DFT results

PBE0-D3(BJ) gives gaseous Ti(NH2)(NMe2)3 a shortest Ti–N bond distance between the central atom and a ligand of 1.893 Å, a longest Ti-N bond length, centre to ligand of 1.921 Å, an IAO net atomic charge on the central titanium atom of 1.34 e and a net Bader charge on the Ti center of 2.13 e.
r²SCAN predicts that TiN (titanium mononitride) (Fm$\bar{3}$m) (tensile loading in the [221] direction, uniaxial stress state) (remark: past the first instability in r2SCAN) has a minimum Ti–N distance at maximum stress among atoms that are neighbors in the unstrained crystal of 2.01 Å and a max. Ti-N interatomic distance at max. stress (zero-strain neighbor list) of 2.42 Å.